First-principles data

formula; symmetry; system; method; remark; result
amorphous In-Zn oxide (In:Zn = 1:1); -; In atom (bonded to 6 O at 2.10 to 2.35 Å), defect-free, quenched sample 6; LAK on r²SCAN geometries; "such values missed their lab check, which had only other elements; a learned potential made the glass"; C_Q(¹¹⁵In) 240 MHz
alpha-Al2O3; R-3c; interstitial Pt, charge +1, spin 1/2, about C1 symmetry, nucleus: O with 4 Al at 1.86 to 1.99 Å, 2.48 Å from the atom with the most spin; HSE06; -; "isotropic hyperfine parameter a for ¹⁷O 8.26 MHz; ¹⁷O anisotropic HFCC A_aniso (A∥ = A_iso + 2A_aniso) 0.93 MHz; eQV_zz/h at the ¹⁷O nucleus 2.93 MHz; nuclear quadrupole coupling asymmetry η 0.78; Voronoi atomic spin population ρ -0.009 electrons; PAW-sphere s spin population of the atom -0.001 electrons"